1. PtCuAl4 (space group I422, tetragonal), Cd_Al, site fraction 1/16: LDA electronic DOS in a window of about ±0.4 eV centered on the Fermi energy 0.356 states/eV per atom
2. SbTaS2Se2 (space group P-6m2, hexagonal): PBE+D3(BJ) electronic DOS in a window of about ±0.4 eV centered on the Fermi energy 0.548 states/eV per atom, arithmetic mean of the Voigt and Reuss shear moduli 18.79 GPa, Young's modulus (Voigt–Reuss–Hill average) 49.38 GPa, stiffness matrix element C11 131.6 GPa, stiffness matrix element C12 43.61 GPa, stiffness matrix element C13 14.88 GPa
3. WTi7N8 (space group P-3m1): SCAN electronic DOS in a window of about ±0.4 eV centered on the Fermi energy 0.508 states/eV per atom
4. TaMoS2Se2 (space group P3m1, trigonal), P_Se (next to 3 Mo), site fraction 1/8: optB88-vdW electronic DOS in a window of about ±0.4 eV centered on the Fermi energy 0.476 states/eV per atom